DFT results

When Sc3CuRh2Ga3 in P-62m is calculated with LDA (VWN), the DOS within ~0.2 eV of EF is 0.645 states/eV per atom.

When orthorhombic AlBNP in Pmm2 is calculated with OFR2, the DOS within ~0.2 eV of EF is 0.164 states/eV per atom and the Fermi-surface average of vF is 8.347 10⁵ m/s.

We ran hybrid DFT (HSE06) on ScAlIn in F-43m and found that its DOS within ~0.2 eV of EF is 0.558 states/eV per atom, its Fermi-surface average of vF is 5.326 10⁵ m/s, its Voigt–Reuss–Hill shear modulus is 37.81 GPa, its polycrystalline Young's modulus (Hill) is 94.94 GPa, its C11 is 111.4 GPa and its C12 is 41.39 GPa.

We ran rMS-RPBEl on LaRu2Ga2 in I4/mmm and found that its DOS within ~0.2 eV of EF is 0.747 states/eV per atom.

When rhombohedral NiB₄ in R3̄m ((0001)-plane biaxial strain: +2%, cell clamped out of plane) is calculated with hybrid DFT (HSE06), the DOS within ~0.2 eV of EF is 0.109 states/eV per atom, the energy relative to the unstrained structure is 9.557 meV atom⁻¹ and the average in-plane normal stress (+ tensile, − compressive) is 10.23 GPa.

When hexagonal Ru₃Pd₃Ge₂Si in P6̄ is calculated with DFT (PBEsol), the DOS within ~0.2 eV of EF is 0.975 states/eV per atom, the Voigt–Reuss–Hill shear modulus is 47.98 GPa, the polycrystalline Young's modulus (Hill) is 133.6 GPa, the C11 is 264.7 GPa, the C12 is 203.8 GPa and the C13 is 172.5 GPa.

When orthorhombic Ta₂AlCo₅ in C222 (uniaxial strain ε = -1.2% along [100]) is calculated with DFT (PBEsol), the DOS within ~0.2 eV of EF is 0.918 states/eV per atom, the spin polarisation in the vicinity of the Fermi level is -30.79 %, the largest on-site spin moment is 0.775 μB, the energy relative to the unstrained structure is 1.649 meV atom⁻¹ and the uniaxial tensile stress (negative in compression) is -3.588 GPa.

We ran r2SCAN+SOC on tetragonal ZnSc₂Hf in P4/mmm (at the lattice parameters of MgSc₂Hf) and found that its DOS within ~0.2 eV of EF is 1.012 states/eV per atom and its Fermi-surface average of vF is 2.468 10⁵ m/s.

We ran OFR2 on tetragonal BaScZn in P4/mmm and found that its DOS within ~0.2 eV of EF is 1.402 states/eV per atom.

When monoclinic PdAlTe₄ in C2/m (under biaxial strain of -2.4% in the (001) plane) is calculated with r2SCAN+SOC, the DOS within ~0.2 eV of EF is 0.412 states/eV per atom.

When orthorhombic BaCu₄As₂ in Cmmm (at the lattice parameters of BaCu₄P₂) is calculated with hybrid DFT (HSE06), the DOS within ~0.2 eV of EF is 0.295 states/eV per atom.

We ran hybrid DFT (HSE06) on tetragonal NbRuCu₂ in P4/mmm (at the lattice parameters of NbRuIr₂) and found that its DOS within ~0.2 eV of EF is 0.474 states/eV per atom and its Fermi-surface average of vF is 4.794 10⁵ m/s.

When orthorhombic W₂SiGe in Cmmm is calculated with rSCAN, the DOS within ~0.2 eV of EF is 0.621 states/eV per atom and the Fermi-surface average of vF is 6.901 10⁵ m/s.

We ran DFT (PBEsol) on tetragonal TaNbMo₆ in P4/mmm (under biaxial strain of -1% in the (100) plane) and found that its DOS within ~0.2 eV of EF is 0.472 states/eV per atom, its energy relative to the unstrained structure is 4.138 meV atom⁻¹ and its average in-plane normal stress (+ tensile, − compressive) is -4.359 GPa.

When orthorhombic WRuAg₂ in Cmcm is calculated with optB88-vdW, the DOS within ~0.2 eV of EF is 0.575 states/eV per atom.

We ran rVV10 on hexagonal Ca₂PdZnP₂ in P6̄m2 and found that its DOS within ~0.2 eV of EF is 0.471 states/eV per atom.

When Ba2CoGa in R3m (+1% uniaxial strain along [11-20]) is calculated with MS-B86bl, the DOS within ~0.2 eV of EF is 1.207 states/eV per atom, the energy relative to the unstrained structure is -0.022 meV atom⁻¹ and the uniaxial tensile stress (negative in compression) is 0.070 GPa.

When hexagonal LaIr₃Zn₂ in P6/mmm is calculated with BEEF-vdW, the DOS within ~0.2 eV of EF is 0.808 states/eV per atom.

When trigonal YScCS in P3̄m1 is calculated with BEEF-vdW, the DOS within ~0.2 eV of EF is 0.039 states/eV per atom.

We ran hybrid DFT (HSE06) on hexagonal Ru₂Si in P6̄2m and found that its DOS within ~0.2 eV of EF is 0.260 states/eV per atom.

When monoclinic AuAgIn₂ in Pm is calculated with r2SCAN+SOC, the DOS within ~0.2 eV of EF is 0.285 states/eV per atom and the Fermi-surface average of vF is 11.11 10⁵ m/s.

We ran DFT (r2SCAN) on orthorhombic NiPt₃Co₄ in C222 and found that its DOS within ~0.2 eV of EF is 0.724 states/eV per atom, its spin polarisation in the vicinity of the Fermi level is -60.23 % and its largest on-site spin moment is 2.112 μB.

When Nb4WCr in P4/mmm is calculated with BLYP, the DOS within ~0.2 eV of EF is 1.011 states/eV per atom.

When tetragonal Hf₄RhIn in P4/mmm is calculated with DFT (PBEsol), the DOS within ~0.2 eV of EF is 0.691 states/eV per atom.

We ran TM on hexagonal Ba₂CuZnGa₂ in P6̄m2 and found that its DOS within ~0.2 eV of EF is 1.002 states/eV per atom.

We ran hybrid DFT (HSE06) on orthorhombic hafnium digermanide (HfGe₂) in Cmcm (under biaxial strain of -0.75% in the (001) plane) and found that its DOS within ~0.2 eV of EF is 0.258 states/eV per atom, its energy relative to the unstrained structure is 1.384 meV atom⁻¹ and its average in-plane normal stress (+ tensile, − compressive) is -1.553 GPa.

When hexagonal YNiCu in P6̄m2 is calculated with hybrid DFT (HSE06), the DOS within ~0.2 eV of EF is 0.502 states/eV per atom and the Fermi-surface average of vF is 5.207 10⁵ m/s.

We ran DFT (PBEsol) on cubic MgZrCuAg in F4̄3m (at the lattice parameters of MgZrAuAg) and found that its DOS within ~0.2 eV of EF is 0.526 states/eV per atom and its Fermi-surface average of vF is 4.452 10⁵ m/s.

When tetragonal Ti₂PtRhCu₂Al₂ in P4̄m2 is calculated with DFT (PBEsol) (remark: doubtful: the average over energy may be far from the value at the Fermi level itself, and can even change the other way), the DOS within ~0.2 eV of EF is 0.655 states/eV per atom.

We ran LDA+SOC on tetragonal FeCo₂PdN in P4/mmm (sheared by +1.12% between the [110] and [001] axes) and found that its DOS within ~0.2 eV of EF is 1.095 states/eV per atom, its largest on-site spin moment is 2.576 μB and its magnitude of the largest atomic orbital magnetic moment is 0.064 μB.

We ran vdW-DF3-opt2 on rhombohedral MgCdPd₃Si in R3m (uniaxial strain ε = +1.6% along [11̄00]) and found that its DOS within ~0.2 eV of EF is 0.224 states/eV per atom, its energy relative to the unstrained structure is 1.754 meV atom⁻¹ and its uniaxial tensile stress (negative in compression) is 2.240 GPa.

We ran hybrid DFT (HSE06) on tetragonal SrScSb in I4/mmm and found that its DOS within ~0.2 eV of EF is 0.873 states/eV per atom, its Voigt–Reuss–Hill shear modulus is 27.78 GPa, its polycrystalline Young's modulus (Hill) is 69.57 GPa, its C11 is 87.62 GPa, its C12 is 33.39 GPa and its C13 is 22.29 GPa.